{"compound": "In3 S1 Se2", "system": "2D slab, in-plane εxx = εyy = +0.5%", "method": "PBEsol", "remark": "doubtful", "CBM depth below vacuum [eV]": 4.5}